Calculated properties

UIr2B2C (I4/mmm); PBE; magnetization M: 0.31 Bohr magnetons per atom
TaSb (P-6m2); PBEsol; magnetization M: 0.00 Bohr magnetons per atom
LaIn2 (P6/mmm); r²SCAN; magnetization M: 0.00 Bohr magnetons per atom
KNbWO6 (Ima2); r²SCAN; magnetization M: 0.00 Bohr magnetons per atom
Sn(NH3)2Br2 (C2/m); r²SCAN+rVV10; magnetization M: 0.00 Bohr magnetons per atom
zirconium nitride iodide (R-3m); r²SCAN+rVV10; magnetization M: 0.00 Bohr magnetons per atom
ordered Mg1.5Hg0.5Pd (P4/mmm); r²SCAN; magnetization M: 0.00 Bohr magnetons per atom
ScNbGe (P4/nmm); r²SCAN; magnetization M: 0.21 Bohr magnetons per atom
Ca3RhN3 (P63/m); r²SCAN; magnetization M: 0.00 Bohr magnetons per atom
WCrP2 (P63/mmc); PBEsol; magnetization M: 0.00 Bohr magnetons per atom
tantalum oxyphosphate (P-4m2); r²SCAN; magnetization M: 0.00 Bohr magnetons per atom
NaSiBO4 (I-4); HSE06; magnetization M: 0.00 Bohr magnetons per atom
K3SbTe3 (R3m); r²SCAN+rVV10; magnetization M: 0.00 Bohr magnetons per atom
LaAlSn (I41md); r²SCAN; magnetization M: 0.00 Bohr magnetons per atom
RbPd2As2 (Pnma); r²SCAN+rVV10; magnetization M: 0.00 Bohr magnetons per atom
Pb3SnTe4 (R-3m); r²SCAN+rVV10; magnetization M: 0.00 Bohr magnetons per atom
CaCuH3 (Pm-3m); r²SCAN; magnetization M: 0.00 Bohr magnetons per atom
LiRhCuGe (Pnma); r²SCAN; magnetization M: 0.00 Bohr magnetons per atom
KAg2As4 (I4/mmm); PBE; magnetization M: 0.00 Bohr magnetons per atom
MgZnGa4N4 (P-3m1); HSE06; magnetization M: 0.00 Bohr magnetons per atom
Pa3Mo3Ga8 (Immm); r²SCAN; magnetization M: 0.00 Bohr magnetons per atom
Zr3Al4C6 (R-3m); r²SCAN; magnetization M: 0.00 Bohr magnetons per atom
Nb2MoAsTe3 (P21/m); r²SCAN+rVV10; magnetization M: 0.00 Bohr magnetons per atom
chalcopyrite lithium gallium telluride; r²SCAN+rVV10; magnetization M: 0.00 Bohr magnetons per atom
Sr2TiSnO6 (P21/c); r²SCAN; magnetization M: 0.00 Bohr magnetons per atom
Pt3Al5Si (Imm2); PBEsol; magnetization M: 0.00 Bohr magnetons per atom
tetragonal silver cadmium iodide (I-42m); r²SCAN+rVV10; magnetization M: 0.00 Bohr magnetons per atom
Na5SbS4I2 (Amm2); r²SCAN+rVV10; magnetization M: 0.00 Bohr magnetons per atom
SrCdSe2 (P3m1); r²SCAN; magnetization M: 0.00 Bohr magnetons per atom
CsCl-type thorium monoselenide; r²SCAN; magnetization M: 0.00 Bohr magnetons per atom
ZrTaTe6 (P21/m); r²SCAN+rVV10; magnetization M: 0.00 Bohr magnetons per atom
CuBO2 (R-3m); r²SCAN; magnetization M: 0.00 Bohr magnetons per atom